compound  case  method  remark  initial-state Ga 1s binding-energy shift (relative to its element's mean in the defect-free film) [eV]  initial-state Ga 1s binding-energy shift (relative to the same atom without the defect) [eV]
glassy Ga2O3  Ga atom (bonded to 5 O; to 4 O without the defect; 2.70 Å from the defect) at interstitial H (charge -1; as a hydroxyl; nearest metals Ga at 2.5 Å, Ga at 2.5 Å, Ga at 2.7 Å, Ga at 2.9 Å and Ga at 3.1 Å)  DFT (r2SCAN)  not checked against measurements; a learned potential made the glass; metals trap two of the electrons; without the cell's charged background, about 0.2 eV higher per unit of positive charge; with the core hole its sign may differ  -0.26  -0.09